According to BEEF-vdW, Ni5Au [P4/mmm] has a lowest zone-center optical phonon frequency (negative if imaginary) of 70.78 1/cm.